InAu2 in I4/mcm, No. 140; GGA-PBEsol; density of states within about 0.2 eV of the Fermi energy: 0.287 states/eV per atom; Hill-averaged shear modulus GH: 32.21 GPa; modulus of elasticity (Hill average): 87.75 GPa; c11: 168.6 GPa; c12: 102.9 GPa; c13: 81.32 GPa
IrRuBaGe2 in I-4m2, No. 119; r2SCAN+SOC; density of states within about 0.2 eV of the Fermi energy: 0.398 states/eV per atom
Al2O3 in P21/c, No. 14, (001) surface, t_film = 5.0 Å; HSE; average nearest-neighbor distance: 1.761 Å; slab thickness between the outermost nuclei: 4.597 Å; shortest interatomic distance: 1.681 Å
Pt6PdSn in P4/mmm; optB86b-vdW; density of states within about 0.4 eV of the Fermi energy: 1.014 states/eV per atom
AlZn7 in C2/m, No. 12, neutral H at an interstitial site (H_i), 32-atom simulation cell, Al-rich chemical potentials; PET-OMAD-S (machine-learned potential); defect formation energy: 0.8 eV
CoPt3Cu2 in Pmm2, neutral Co-on-Pt antisite (next to 4 Co, 1 Cu and 7 Pt), 36-atom cell, from the pure elements; HSE (remark: doubtful: it includes the strain energy of another functional's geometry); defect formation energy: -0.2 eV
In2Mg2Ca3 in Immm, No. 71, (010) surface, t_film = 10.0 Å; mBEEF; density of states within about 0.2 eV of the Fermi energy: 0.788 states/eV per atom
monoclinic WZnO4, Te incorporated on the Zn sublattice (Te_Zn), substitution level 1/4; r²SCAN; a-axis length: 4.777 Å; unit cell dimension b: 5.657 Å; lattice parameter c: 5.094 Å; ⟨d⟩ from the doped site to its 6 NNs: 2.179 Å; change in average atomic volume: 4.608 %